At the DFT (r2SCAN) level, Ba<sub>24</sub>Sr<sub>5</sub> (Cm) shows a nearest neighbours (Ba–Ba) of 4.01 Å and a nearest neighbours (Ba–Sr) of 4.28 Å.

At the r²SCAN+rVV10 level, Pt2RhO6 (C2/m) shows a volume of 11.6 Å³/atom.